Calculated properties

When Ga7 P2 Sb5 (space group No. 160) is calculated with PET-MAD-S 1.6+D3(BJ) (machine-learned potential), the elastic stiffness c44 is 30.84 GPa, the Poisson's ratio from the Hill-averaged bulk and shear moduli is 0.254, the hardness (Vickers, empirical estimate) is 5.121 GPa, the longitudinal acoustic velocity (polycrystalline average) is 4.405 km s⁻¹, the transverse sound velocity v_t of the polycrystalline aggregate is 2.529 km s⁻¹ and the Debye temperature from elastic constants is 282.6 K.